| crystal | space group | method | reflectivity at 450 nm [%] | reflectivity at 550 nm [%] | reflectivity at 633 nm [%] | reflectivity at 650 nm [%] |
|---|---|---|---|---|---|---|
| tetragonal NbPtAuZn | P4mm | r2SCAN | 45 | 54 | 60 | 61 |
| orthorhombic Pd$_2$Au$_5$Ga | Pbam | r2SCAN | 51 | 57 | 62 | 64 |